| compound | symmetry | system | functional | remark | result |
|---|---|---|---|---|---|
| amorphous GaZnO_x (Ga/Zn = 1/1) | - | O atom (neighbours Ga at 1.85 Å (which has 4 O), Ga at 1.89 Å (4 O), Ga at 1.98 Å (3 O); 3.07 Å from the defect) at an O vacancy (charge 0; the missing O was bonded to 1 Ga and 3 Zn; nearest metals Zn at 1.6 Å, Ga at 1.6 Å, Zn at 1.8 Å, Ga at 3.0 Å and Zn at 3.0 Å) | r2SCAN ΔSCF | not checked against measurements; a learned potential made the glass | core-level O 1s binding-energy shift (relative to its element's mean in the defect-free film) 0.35 eV |
| amorphous SiO2 surface with a free OH density of 1.4 nm⁻² | - | recoil ejection of Si from the surface, 23.43 eV Si recoil perpendicular to and away from the surface, site 1.27 Å below the outermost atom, 4 Si–O surface bonds, cell area 1.45 nm², 0 K, one run | r2SCAN molecular dynamics | a learned potential made the glass | rise of the Si (at 4.35 fs) 0.54 Å; rise of the Si (at 9.1 fs) 1.07 Å; rise of the Si (at 13.36 fs) 1.52 Å; rise of the Si (at 19.13 fs) 2.05 Å; rise of the Si (at 25.94 fs) 2.58 Å; rise of the Si (at 32.88 fs) 3.01 Å |
| Ta(110) at a terrace loading of 3.3 F/nm² | - | etch step *TaF2 + *F → TaF3(g) (the Ta is an adatom, and takes F from the terrace), surface area of 1.23 nm² per cell | rev-vdW-DF2//r2SCAN+rVV10 | not checked against measurements; a structure isn't fully relaxed | reaction energy (to the separated products) 4.09 eV; desorption energy of the gaseous product 3.17 eV; desorption energy of the gaseous product (from its lowest adsorbed form found) 3.49 eV |
| shorted KNbO3 FeCAP (P4mm phase, (001) orientation) with LaO-terminated LaNiO3(001) on both sides | - | 17 cation planes thick, ending in NbO2, cubic perovskite LaNiO3 strained to fit the film, started as one domain, polarity named as it started | RPBE on r2SCAN+rVV10 geometries | the same calculation in HSE06 missed its lab check; the film split into two opposed domains, so its polarization and field are only means; sensitive to the k-mesh; carriers spilled into the film in r2SCAN+rVV10, so barriers and fields reflect a pinned band edge, not the interface; rough, as the potential in the film isn't linear | electron barrier (interface that the polarization points away from) -0.35 eV; electron barrier (interface that the polarization points toward) -0.39 eV; hole barrier (interface that the polarization points away from) 1.98 eV; hole barrier (interface that the polarization points toward) 2.02 eV |
| cyclo[C(CH3)(SiCl3)CHCHCHCH] adsorbed on Si-terminated ZrSi2(021) (axes c < a < b) | - | - | optB88-vdW//rev-vdW-DF2 | the same calculation in rev-vdW-DF2 missed its lab check | adsorption energy (negative if bound) -1.17 eV; formation energy (against CH4(g), SiH4(g), HCl(g) and H2(g)) 2.73 eV |
| cubic OsSi | Pm-3m | suspended (110)-oriented film, 2.91 nm in thickness,, 14 atomic layers thick, [001] transport direction, T = 300 K | PBEsol + non-self-consistent spin-orbit coupling on rescaled r2SCAN geometries | not checked against measurements | ballistic conductance per width 16.9 G₀/nm; ballistic conductance per cross-sectional area 0.449 ×10¹⁵ S/m²; ratio to the bulk's ballistic conductance per area 1.27; ratio to the bulk's conductivity (at the same constant relaxation time) 0.815 |
| shorted capacitor of polar (Pca21) ZrO2 (001) on Ti-ended TiN(111) and under Mo(110) | - | 8 cation planes thick, rock-salt TiN and bcc Mo strained to fit the film, abrupt single-domain model, polarization counted from cubic fluorite, polarized away from the top interface, planes counted from the interface that the polarization points away from | r2SCAN+rVV10 | not checked against measurements | out-of-plane polar cation-anion offset in cation plane 2 0.20 Å; out-of-plane polar cation-anion offset in cation plane 3 0.22 Å; out-of-plane polar cation-anion offset in cation plane 4 0.22 Å; out-of-plane polar cation-anion offset in cation plane 5 0.23 Å; out-of-plane polar cation-anion offset in cation plane 6 0.22 Å; out-of-plane polar cation-anion offset in cation plane 7 0.21 Å |
| sapphire (Al2O3) | - | defect pair of substitutional gallium on the aluminum site and substitutional lanthanum on the aluminum site, charge -1, spin 1/2, about C1 symmetry, nucleus: O with 2 Al at 1.79 to 1.90 Å, 1 Ga at 2.12 Å and 1 La at 2.13 Å, 2.12 Å from the atom with the most spin | HSE | this charge is never the stable one | principal ¹⁷O hyperfine value (smallest in size) -33.4 MHz; principal ¹⁷O hyperfine value (middle in size) -33.4 MHz; principal ¹⁷O hyperfine value (largest in size) -54.0 MHz; core-polarization part of the isotropic ¹⁷O hyperfine coupling 4.88 MHz |
| zincblende InP | F-43m | defect pair of substitutional carbon on the phosphorus site and substitutional silicon on the indium site, charge 0, atom: In with 1 C at 2.30 Å and 3 P at 2.59 to 2.63 Å, 2.3 Å from the defect | PBEsol ΔSCF on r2SCAN geometries | such values missed their lab check, which had only other elements; one k-point can split like atoms by about 0.3 eV | core-level In 3d binding-energy shift (relative to the perfect crystal) -0.04 eV |
| acid hydrolysis of the Si–N bond in the silicon nitride cluster model SiF3-NHSiF3 by H3O⁺ in aqueous solution | - | extra explicit waters: 3, etchant: 1 M, mechanism: associative | PBE0-D3(BJ)/SMD//B3LYP-D4 | this method missed its lab check; probably too high, as the hydronium must stay beside the bond | Gibbs energy of the reactant complex relative to the separated reactants (25 °C) 30.6 kJ/mol; Gibbs energy of the first transition state relative to the separated reactants (Si-O forms, 25 °C) 46.4 kJ/mol; Gibbs energy of the first intermediate relative to the separated reactants (adduct, 25 °C) 35.2 kJ/mol; Gibbs energy of the second intermediate relative to the separated reactants (adduct, 25 °C) 38.9 kJ/mol; Gibbs energy of the third transition state relative to the separated reactants (H transfer, 25 °C) 44.0 kJ/mol; Gibbs energy of the third intermediate relative to the separated reactants (adduct, 25 °C) 22.3 kJ/mol |
| outward diffusive transport of hydrogen at the stepped (10-15)-oriented Ru surface | - | weakest-bound of 10 H adatoms per supercell (9.9 atoms/nm²), from its preferred site 2.15 to 4.3 Å below the surface to its preferred subsurface site in the top 2.15 Å, others still adsorbed | rev-vdW-DF2 | not checked against measurements | overall barrier (without zero-point energy) 0.69 eV; zero-point correction to the barrier 0.06 eV; rate prefactor (300 °C) 8.6e+12 s⁻¹ |
| single Co adatom on graphene with its in-plane lattice constant expanded by 3% in both directions | - | - | rev-vdW-DF2 | the same calculation in r2SCAN+rVV10 missed its lab check on metal adatoms | adsorption energy from the free atom (negative if bound) -1.502 eV |
| Mo(110) surface with a 1/2 ML (2×1) oxygen overlayer in threefold sites | - | C atom (in C6H16NSi; bonded to 3 H and C; one of 4 alike) of reacted SiH3(NiPr2) (split into C6H16NSi (on O) and H (on Mo)), θ = 0.89 nm⁻² | RPBE ΔSCF on r2SCAN+rVV10 geometries | not checked against measurements; other products may be lower; the hole is probably overscreened in this small cell | core-level C 1s binding-energy shift (relative to C bonded to 3 H and C in gaseous SiH3(NiPr2), after adding the adsorbate-free surface's work function) 0.01 eV |
| reaction of the HF2⁻ anion with Hf(OH)3–OHf(OH)3 (model compound for HfO2) that cleaves the Hf–O linkage in water | - | +4 explicit H₂O, c(etchant) = 1 mol/L, metal first coordinates the entering group, alternative to the most favorable path found | PBE0-D3(BJ)/SMD//B3LYP-D4 | this method missed its lab check; the metal has fewer neighbors than in many solids, so may react far more easily than its film; the metal may hold too few waters; ωB97M-V's barriers on metals are below measured ones; forms with a further bridge, which can be much lower, were left out | Gibbs energy barrier at 25 °C (largest rise from the reactants or any minimum reached first) 54.7 kJ/mol |
| cubic MgO | Fm-3m | substitutional cobalt on the magnesium site, total spin moment of 0 μB in the +1 charge state and 1 μB in the 0 charge state, with a metastable structure in the 0 charge state | r2SCAN + one-dimensional multiphonon theory with HSE06 coupling | the spin is unsure; a lower electronic state was found; a real capture probably passes through an excited state; other routes probably dominate; depends on where the coupling is taken; such values missed their lab check badly, and real capture can be far faster | direct multiphonon capture cross-section at 300 K (hole capture at charge 0) 6.3e-21 cm² |
| the gas-phase dissociation Cr(C6H6)(CO)2 → Cr(C6H6)(CO) + CO | - | - | PBE0-D3(BJ)//ωB97X-D3(BJ) | not checked against measurements; a ground state's spin is unsure | bond dissociation energy at 0 K 1.55 eV |